Crystal, Symmetry, System, Method, Theoretical band gap [eV]
Ca-La-Ni compound CaLa2Ni2, Cmmm, "(100) face, d_slab = 6.2 Å", HSE06, 0.00
Re2SSeTe2, P-1, "sheet, 2 layers", HISS, 1.62
Mg-La-Y-Ir compound Mg3LaY2Ir3, Amm2, "(010) face, d_slab = 12.5 Å", HSE06, 0.00
ScInN2, Pmc21, "(010) surface, 12.2 Å film", HSE06, 2.17